Computed values

solid Ga2(NiPr2)2H4, molecular crystal, space group C2/c, 2 formula units per primitive cell, hypothetical packing copied from the Al analogue / rev-vdW-DF2 / D$_{calc}$ 1.420 g/cm³ / length of the crystallographic unique axis 15.410 angstrom / lowest optical phonon frequency at q = 0 9 cm^-1
Al (space group Fm-3m), Ti-P pair (Ti on Al's site and P on Al's site), 108-site supercell, 4.66 Å apart, on lattice sites 4.88 Å apart, sharing 2 host neighbours / r²SCAN (remark: this method missed its lab check on indium's pairs in Cu and Ag) / binding energy of the complex (positive if association is favoured) 0.040 eV